First-principles data

1T-NbSe2, Re incorporated on the Nb sublattice, 1 out of 9 by r2SCAN (remark: doubtful: it includes the strain energy of another functional's geometry) → substitution energy 1.63 eV
orthorhombic CaZrO3 (Pnma), Ru substituting for Zr, 1 in 8 by PBEsol → substitution energy 7.83 eV
orthorhombic Cu3SbS4 (Pmn21, no. 31), Pb incorporated on the Cu sublattice (site 1 of 2), 1 out of 12 by r²SCAN+rVV10 (remark: doubtful: it includes the strain energy of another functional's geometry) → substitution energy 0.48 eV
TaWMo3N5 (P3m1), Ti substituting for W, 1 in 4 by HSE06 (remark: doubtful: it includes the strain energy of another functional's geometry) → substitution energy -4.38 eV